DFT results

## spinel Y₂CdS₄
DFT-r2SCAN results
net magnetization: 0.0 Bohr magnetons per atom